[HSE06 with spin–orbit coupling] Bi₂Ca₂O₂S₃ in C2/m: Seebeck coefficient α at 900 K without doping = -60 μV/K
[r2SCAN with spin–orbit coupling] warwickite-type BMgO₄Sc, n-type carriers: S (600 K, doping 1e+18 cm⁻³) = -714 μV/K, S (600 K, doping 1e+19 cm⁻³) = -516 μV/K, S (600 K, doping 1e+20 cm⁻³) = -318 μV/K, S (600 K, doping 1e+21 cm⁻³) = -122 μV/K
[HSE06 with spin–orbit coupling] Sr3CrN3 in P63/m, holes: S (900 K, doping 1e+18 cm⁻³) = -12 μV/K, S (900 K, doping 1e+19 cm⁻³) = -12 μV/K, S (900 K, doping 1e+20 cm⁻³) = -12 μV/K, S (900 K, doping 1e+21 cm⁻³) = -11 μV/K
[r2SCAN+U] BaFe₂O₆Sr₂ in I4/mmm: specific isochoric heat capacity cv at T = 298 K = 0.443 kJ/(kg K)